[DFT (r2SCAN)] Rb2CaO2 [Ibam]: total magnetic moment per atom = 0.00 μ_B/atom
[r2SCAN+rVV10] TlLaSe2 (thallium lanthanum selenide) [R-3m]: total magnetic moment per atom = 0.00 μ_B/atom
[DFT (r2SCAN)] magnesium germanium phosphide [P-4m2]: total magnetic moment per atom = 0.00 μ_B/atom
[r2SCAN+rVV10] Ra3Pb2Se2 (radium lead selenide) [R-3m]: total magnetic moment per atom = 0.00 μ_B/atom
[DFT (r2SCAN)] AcRhF6 (actinium rhodium fluoride) [R-3]: total magnetic moment per atom = 0.00 μ_B/atom
[r2SCAN+rVV10] RbNaZnTe2 (rubidium sodium zinc telluride) [C2/c]: total magnetic moment per atom = 0.00 μ_B/atom
[r2SCAN+rVV10] CaLa3 [Pm-3m]: total magnetic moment per atom = 0.00 μ_B/atom
[DFT (r2SCAN)] BaPt2O4 (barium platinum oxide) [P-1]: total magnetic moment per atom = 0.00 μ_B/atom
[r2SCAN+rVV10] TlCa2BiTe4 (thallium calcium bismuth telluride) [Cmmm]: total magnetic moment per atom = 0.00 μ_B/atom
[r2SCAN+D4] Hg2MoO4·H2O [P-1]: total magnetic moment per atom = 0.00 μ_B/atom
[DFT (PBE)] CaGaGeH [P3m1]: total magnetic moment per atom = 0.00 μ_B/atom
[DFT (r2SCAN)] PbNbSe2 (lead niobium selenide) [P63/mmc]: total magnetic moment per atom = 0.00 μ_B/atom